InGa2BSb4 [#160] was studied in GGA-PBEsol, where its volume per atom equals 27 Å³ per atom.